{"formula": "a-Al2O3 with an OH site density of 7.2 sites/nm²", "case": "reaction Mo(MeCp)(CO)2(NO) → Mo(MeCp)(CO)(NO)* + CO (Mo(MeCp)(CO)2(NO) = dicarbonyl(methylcyclopentadienyl)(nitrosyl)molybdenum) at a full inhibitor layer of acetylacetone (enol) (bound by Hacac + OH* → C5H7O2* + H2O; 3.6 per nm²), less one molecule per cell,, supercell area 1.11 nm², p_gas = 10 Pa", "xc": "transition-state theory on r²SCAN+rVV10", "remark": "not checked against measurements; one patch of a glass that a learned potential made; the slab has a lower form; with estimated vibrations", "log10(net TOF / s⁻¹) at 150 °C, without competing reactions": -20.3, "log10(net TOF / s⁻¹) at 250 °C, without competing reactions": -16.9, "log10(net TOF / s⁻¹) at 350 °C, without competing reactions": -14.6}
{"formula": "AlN", "sg": "P63mc", "case": "ordered alloy with In on 1 of 8 Al sites, wurtzite structure, neutral Al7InN8 cell of symmetry P3m1, in shear on (10-10) along [-12-10], other stresses relaxed", "xc": "DFT (PBEsol)", "true (Cauchy) shear stress when sheared by 21% [GPa]": 15.6, "true (Cauchy) shear stress when sheared by 24.5% [GPa]": 15.2}
{"formula": "bare Cu(111) surface", "case": "ordered monolayer of the thiol C12H23F3S (R-SH → RS* + ½ H2, R = 12,12,12-trifluorododecyl), areal density 3.64 nm⁻², 1-molecule supercell", "xc": "rev-vdW-DF2", "remark": "this kind of calculation missed its lab check; without the metal adatoms that real thiolates bind; such changes were mostly too negative", "overlayer-induced change in work function ΔW [eV]": 0.28}
{"formula": "clean surface of InGaZnO4 in the amorphous phase", "case": "O atom (bonded to H and O, and to Zn of the surface; donating an H bond to O) of intact adsorbed H2O2, adsorbed at a surface density of 0.86 × 10¹⁴ per cm²", "xc": "PBEsol ΔSCF on r²SCAN+rVV10 geometries", "remark": "not checked against measurements; one small patch, and a learned potential made the glass; at best metastable, as a reacted form is lower; less sure, as electrons probably drifted into a level that the hole pulls down", "O 1s core-electron binding energy shift (ΔCEBE) from the O with bonded neighbours H and O in H2O2 vapour [eV]": -1.53}